crystal	symmetry	case	functional	result
MnB<sub>3</sub>	No. 12	-	HSEsol	calculated band gap 0.0 eV
GaAl<sub>4</sub>PAs<sub>4</sub>	No. 1	-	BEEF-vdW	calculated widest gap near the Fermi level 1.598 eV; calculated gap between filled and empty levels 1.598 eV
BaSrCaTcO<sub>6</sub>	No. 82	-	HSE12s+SOC	density of states within about 0.4 eV of the Fermi level 0.263 states/eV per atom
(001) GeO<sub>2</sub> surface	No. 12	10.6 Å slab	r2SCAN+rVV10	ionization energy 8.7 eV
MgCdZnSe3	Cm	neutral Mg vacancy, 36-atom cell	DSH	calculated widest gap near the Fermi level 1.942 eV; net spin moment of the cell 2 μB; largest spin moment on one atom 0.384 μB
Al3PAs2	I-4m2	(100) surface, 6.0 Å film	HSE12	calculated smallest direct gap 1.339 eV
(11-20) NiCuAl<sub>2</sub> surface	No. 160	8.2 Å slab	SOGGA	density of states within about 0.2 eV of the Fermi level 0.569 states/eV per atom
Cs<sub>2</sub>SnPbSe<sub>6</sub>	No. 1	-	PET-OMAD-S (machine-learned potential)	energy of formation -0.6 eV/atom
YbPtGe	Pnma	(010) surface, 4.4 Å film	r2SCAN+D3(BJ)-ATM	density of states within about 0.2 eV of the Fermi level 2.888 states/eV per atom
TiTaC	R3m	neutral C vacancy (site 1 of 2), 24-atom cell	r2SCAN	mean outward shift of the defect site's first shell of neighbours 0.027 Å; largest shift of a host atom 0.086 Å
CaGa2O4	Fd-3m	-	RS-DDH	calculated widest gap near the Fermi level 5.482 eV; calculated gap between filled and empty levels 5.482 eV
(11-20) InAlAs<sub>2</sub> surface	No. 156	4.1 Å slab	HSE06	ionization energy 6.0 eV
LiNiH<sub>3</sub>	No. 221	point defect V<sub>H</sub> (q = 0), 40-atom host supercell, chemical potentials taken from the elemental phases	PET-OMat-S (machine-learned potential)	defect formation energy 0.6 eV
Zr<sub>3</sub>Ti<sub>3</sub>FeSe<sub>2</sub>	No. 157	-	PET-OMat-S (machine-learned potential)	volume 18 Å³/atom
Ta<sub>3</sub>Nb<sub>5</sub>P<sub>8</sub>	No. 8	point defect C<sub>P</sub> (site 4 of 8), 1/16 substitution	PBEsol	substitution energy 2.6 eV
Si4SeS3	P1	-	HSE06	hole mass (harmonic mean over directions) 0.455 m_e